Computed values

According to r²SCAN, BaAu2AlSn (P4/nmm) (at 2 GPa) has a cell length a of 4.746 angstrom, a length of lattice vector c of 10.59 angstrom, a density of 9.428 g/cm³, a mean NN distance of 2.817 angstrom, a min. Au–1NN distance of 2.535 angstrom and a maximum first-shell Au–neighbour separation r_max of 2.904 angstrom.